{"compound": "PtAl", "space_group": "P213", "system": "free-standing 1.22 nm thick (100) film, 10 atomic layers, both faces Al/Pt-terminated and cut 0.92 Å above the next Al/Pt layer", "method": "RPBE on rescaled r2SCAN geometries", "remark": "not checked against measurements", "energy per atom relative to the bulk crystal at 0 K [eV atom⁻¹]": 0.188, "surface excess energy based on nominal area at 0 K [J/m²]": 1.23}
{"compound": "copper dialuminide", "space_group": "I4/mcm, tetragonal", "system": "self-supporting film (orientation (101), thickness 1.87 nm), 30 atomic planes, both surfaces ending in Al 0.34 Å above the adjacent Cu plane as cut", "method": "RPBE on rescaled r2SCAN geometries", "remark": "not checked against measurements", "energy per atom relative to the bulk crystal at 0 K [eV atom⁻¹]": 0.100, "surface excess energy based on nominal area at 0 K [J/m²]": 1.00}
{"compound": "tantalum mononitride", "space_group": "P-6m2, hexagonal", "system": "free-standing [0001] NW (diameter 0.44 nm), 4 atoms per unit cell, composition Ta2N2", "method": "PBEsol on rescaled r2SCAN geometries", "remark": "not checked against measurements", "energy per atom relative to the bulk crystal at 0 K [eV atom⁻¹]": 2.316, "surface excess energy based on nominal area at 0 K [J/m²]": 3.79}
{"compound": "IrAl", "space_group": "Pm-3m, cubic", "system": "self-supporting film (orientation (110), thickness 1.91 nm), thickness of 9 atomic planes", "method": "RPBE on rescaled r2SCAN geometries", "remark": "not checked against measurements", "energy per atom relative to the bulk crystal at 0 K [eV atom⁻¹]": 0.144, "surface excess energy based on nominal area at 0 K [J/m²]": 1.60}
{"compound": "cobalt disilicide", "space_group": "Fm-3m, cubic", "system": "self-supporting film (orientation (111), thickness 0.92 nm), 9 atomic planes, both surfaces ending in Si 0.77 Å above the adjacent Co plane as cut", "method": "r2SCAN", "remark": "not checked against measurements", "energy per atom relative to the bulk crystal at 0 K [eV atom⁻¹]": 0.297, "surface excess energy based on nominal area at 0 K [J/m²]": 1.75}
{"compound": "nickel disilicide", "space_group": "Fm-3m, cubic", "system": "self-supporting film (orientation (111), thickness 0.93 nm), 9 atomic planes, both surfaces ending in Si 0.78 Å above the adjacent Ni plane as cut", "method": "RPBE on rescaled r2SCAN geometries", "remark": "not checked against measurements", "energy per atom relative to the bulk crystal at 0 K [eV atom⁻¹]": 0.158, "surface excess energy based on nominal area at 0 K [J/m²]": 0.88}
{"compound": "nickel monosilicide", "space_group": "Pnma, orthorhombic", "system": "free-standing [100] NW (diameter 0.64 nm), 14 atoms per unit cell, composition Ni7Si7", "method": "r2SCAN", "remark": "not checked against measurements; partly reconstructed from the ideal cut; magnetic here, unlike the bulk, perhaps spuriously", "energy per atom relative to the bulk crystal at 0 K [eV atom⁻¹]": 0.899, "surface excess energy based on nominal area at 0 K [J/m²]": 1.95}
{"compound": "rhodium metal", "space_group": "Fm-3m, cubic", "system": "free-standing [110] NW (diameter 0.81 nm), periodic cell containing 10 atoms", "method": "r2SCAN", "remark": "not checked against measurements; magnetic here, unlike the bulk, perhaps spuriously", "energy per atom relative to the bulk crystal at 0 K [eV atom⁻¹]": 1.103, "surface excess energy based on nominal area at 0 K [J/m²]": 2.59}